DFT results

Q: What does PBEsol give for a neutral titanium vacancy (V_Ti) (6-fold site) in Ti4BNS2 (space group P-3m1, no. 164) (32-atom cell, chemical potentials of the pure elements)?
A: The defect formation energy is 5.61 eV.